Crystal; Space group; System; Method; Remark; Result
Sc₅GaN₆; P3̄m1; neutral vacancy on the scandium sublattice (site 3 of 3), 48 atoms per supercell; r²SCAN; doubtful: the moment doesn't fit the electron count, so bands are partly filled on this k-mesh; "total spin magnetic moment of the cell 2.241 μB; maximum atom-resolved spin moment 0.261 μB"
ordered Sn₀.₅Si₀.₅O₂; Cmmm; bismuth replacing tin, in-plane biaxial strain of +1%, (001)-oriented ({001} in the tetragonal setting), 1 of 4 sites doped; GGA-PBEsol; doubtful; "total spin magnetic moment of the cell 0.251 μB; maximum atom-resolved spin moment 0.056 μB"
barium zirconium oxide; I4/mcm; nitrogen replacing oxygen (6-fold site), 8.33% N substitution; TPSS; -; "total spin magnetic moment of the cell 1 μB; maximum atom-resolved spin moment 0.532 μB"
rhombohedral barium titanium oxide; -; nitrogen replacing oxygen, 16.7% N substitution; TASK; -; "total spin magnetic moment of the cell 1 μB; maximum atom-resolved spin moment 0.366 μB"
Sr₂SnS₄; Ama2; neutral vacancy on the strontium sublattice (8-fold site), 28 atoms per supercell; GGA-PBEsol; doubtful: the moment doesn't fit the electron count, so bands are partly filled on this k-mesh; "total spin magnetic moment of the cell 1.473 μB; maximum atom-resolved spin moment 0.093 μB"
AlB2N3; Cm; neutral N vacancy (next to 2 B), 30-atom cell; rSCAN; -; "total spin magnetic moment of the cell 1 μB; maximum atom-resolved spin moment 0.184 μB"
ordered Sn₀.₅Ge₀.₅Se₂; I4̄; iron replacing tin, sublattice concentration 1/5; GGA-PBE; -; "total spin magnetic moment of the cell 3.999 μB; maximum atom-resolved spin moment 2.851 μB"
β-cristobalite silicon(IV) oxide; I4̄2d; aluminum replacing silicon, doped at 1 in 8, biaxially strained by +1% in the (001) plane; rSCAN; -; "total spin magnetic moment of the cell 1 μB; maximum atom-resolved spin moment 0.107 μB"
YLuO₃; R32; neutral vacancy on the yttrium sublattice, 30 atoms per supercell; GGA-PBE; -; "total spin magnetic moment of the cell 2.999 μB; maximum atom-resolved spin moment 0.603 μB"
KNaTiO₃; C2/c; neutral vacancy on the potassium sublattice, 36 atoms per supercell; DFT-LDA; -; "total spin magnetic moment of the cell 0.994 μB; maximum atom-resolved spin moment 0.092 μB"
ordered AlP₀.₇₅As₀.₂₅; P4̄m2; neutral vacancy on the phosphorus sublattice (site 2 of 2), +1.5% biaxial strain in the (001) plane, 32-atom supercell; GGA-PBEsol; doubtful; total spin magnetic moment of the cell 1 μB
InBiPBr; -; S substituting for Br in a sheet, under +2% of biaxial strain in its plane, 11.1% S; WC; doubtful; "total spin magnetic moment of the cell 0.036 μB; maximum atom-resolved spin moment 0.012 μB"